Calculated properties

## ordered In0.25Al0.75P0.5As0.5 in R3m
PBEsol+D3(BJ) results
calculated smallest direct gap: 1.728 eV